Simulation summary

[HISS] VZr2HfN4 (Cm), +1.5% uniaxial strain along [100]: net spin moment = 0.00 Bohr magnetons per atom
[LDA] SiTe (Cmc21), +0.75% uniaxial strain along [001]: computed bandgap energy = 0.26 eV [expt.: unstrained SiTe (amorphous): optical gap = 1.24 eV (mobility edge to mobility edge transition, pump-probe reflectivity)]
[EAM (force field)] FeAg8 (I4/mmm): minimum optical phonon frequency ω_min at the Γ point (imaginary modes negative) = 88.52 cm-1
[HSE] Cu2C2N2TeSe (P3m1): computed lowest direct band-gap energy E_dir = 2.279 eV
[HSE] Mg3HgTeSe3 (Ima2): computed bandgap energy = 1.87 eV
[HSE] Ca8Co (Fm-3m), +1.5% uniaxial strain along [110], other dimensions held: strain energy Es = 1.012 meV/atom, uniaxial normal stress (compression negative) = 0.517 GPa
[GGA-PBEsol] Pb4Sn2Se5Te (P3m1), at 2 GPa: relative volume variation = -3.527 %
[r²SCAN] Mg4SSe2Te (C222), +1.6% uniaxial strain along [001], other dimensions held: harmonic mean of the directional hole effective masses = 1.393 m_0, strain energy Es = 1.272 meV/atom, uniaxial normal stress (compression negative) = 0.978 GPa